r²SCAN predicts that an O atom (bonded to 1 In, 1 Ga and 1 Zn; 3.36 Å from the defect) at interstitial H (charge -1; as H on metal; nearest metals In at 1.7 Å, Zn at 2.7 Å, In at 2.7 Å, Zn at 3.9 Å and Ga at 3.9 Å) in low-density amorphous InGaZnO<sub>4</sub> (5.53 g/cm³) (remark: such values missed their lab check; a learned potential made the glass; usually not the lowest form at this charge; includes a lasting rearrangement of the glass; the sign means little, as η is near 1) has a C_Q (e²qQ/h) of ¹⁷O of 5.22 MHz and a η<sub>Q</sub> of 0.91.